First-principles data

compound; space group; case; method; result
AuAgIn; F-43m; (110) surface, 11.3 Å film; DFT-PBEsol; work function Φ 4.4 eV
Cu2Ti3CrS8; R-3m; -; SevenNet-0 (machine-learned potential); volume 18 Å³ per atom